DFT results

Mn(BF4)F in C2/c was studied in r2SCAN+U, where its 46 component of the elastic stiffness tensor in Voigt notation equals -1.5 GPa.